Crystal  Symmetry  Method  ΔEf [eV atom⁻¹]
hafnium copper antimonide (HfCu₆Sb)  P4/mmm  PBEsol  0.02
AgZnCdTlS4  Aem2  r2SCAN  -0.54